Computed values

1. Rh(111)-adsorbed BHN(C(CH3)(NCH3))(CH3): rev-vdW-DF2 (remark: some starts fell apart, so it may be short-lived) longest N-C bond length within the adsorbate 1.48 Å, C-C bond length within the adsorbate 1.51 Å